Calculated properties

DFT (r2SCAN) predicts that Ba2PdZn2 (C2/m, #12) has a resistivity times mean free path along worst axis of 31.0 ×10⁻¹⁶ Ω m².
DFT (r2SCAN) gives Pd6Au5Zn (Cmmm, #65) a resistivity times mean free path along worst axis of 15.0 ×10⁻¹⁶ Ω m².
DFT (r2SCAN) gives Mg5Ga5Al2 (C2/m, #12) a resistivity times mean free path along worst axis of 12.4 ×10⁻¹⁶ Ω m².
DFT (r2SCAN) predicts that La4Y3In4 (Immm, #71) has a resistivity times mean free path along worst axis of 73.3 ×10⁻¹⁶ Ω m².
DFT (r2SCAN) gives AgCuS2 (Pmmm, #47) a resistivity times mean free path along worst axis of 28.1 ×10⁻¹⁶ Ω m².
DFT (r2SCAN) predicts that Mg2Rh5InSi2 (P4/mbm, #127) has a resistivity times mean free path along worst axis of 54.3 ×10⁻¹⁶ Ω m².
r2SCAN+U predicts that FeTiIrO6 (P-31c, #163) has a resistivity times mean free path along worst axis of 69.1 ×10⁻¹⁶ Ω m² and a spin polarisation of current of 100 %.
DFT (r2SCAN) gives SrRh4Ga6 (P-6m2, #187) a resistivity times mean free path along worst axis of 22.2 ×10⁻¹⁶ Ω m².
DFT (r2SCAN) predicts that LaGa2Al3 (C2/m, #12) has a resistivity times mean free path along worst axis of 43.2 ×10⁻¹⁶ Ω m².
DFT (r2SCAN) predicts that YMn2AlC (Cmcm, #63) has a resistivity times mean free path along worst axis of 73.7 ×10⁻¹⁶ Ω m².
r2SCAN+rVV10 gives Ba2SrBi2 (P4/mbm, #127) a resistivity times mean free path along worst axis of 876 ×10⁻¹⁶ Ω m².
DFT (r2SCAN) predicts that Mg2Rh3Al9 (C2/c) has a resistivity times mean free path along worst axis of 38.2 ×10⁻¹⁶ Ω m².
DFT (r2SCAN) predicts that SrMg2Ge2 (I4/mmm, #139) has a resistivity times mean free path along worst axis of 39.3 ×10⁻¹⁶ Ω m².
DFT (r2SCAN) predicts that Hf2PdPt (Amm2, #38) has a resistivity times mean free path along worst axis of 20.5 ×10⁻¹⁶ Ω m².
DFT (r2SCAN) gives Y2CuIn3 (P3m1, #156) a resistivity times mean free path along worst axis of 122 ×10⁻¹⁶ Ω m².
DFT (r2SCAN) predicts that Hf3NbZn8 (P3m1) has a resistivity times mean free path along worst axis of 29.8 ×10⁻¹⁶ Ω m² and a spin polarisation of current of 0.0 %.